Calculated properties

At the r²SCAN level, an O atom (bonded to 1 In and 2 Ga; 3.19 Å from the defect) at interstitial H (charge -1; as H on metal; nearest metals Zn at 1.7 Å, In at 2.2 Å, In at 2.2 Å, Ga at 2.9 Å and In at 3.3 Å) in amorphous InGaZnO4 of low density (4.75 g/cm³) (remark: not checked against measurements; a learned potential made the glass; usually not the lowest form at this charge; includes a lasting rearrangement of the glass; without the cell's charged background, about 0.2 eV higher per unit of positive charge; with the core hole its sign may differ) shows an initial-state chemical shift of the O 1s binding energy from its mean in the defect-free film of -0.14 eV and an initial-state chemical shift of the O 1s XPS binding energy from the same atom's defect-free value of -0.10 eV.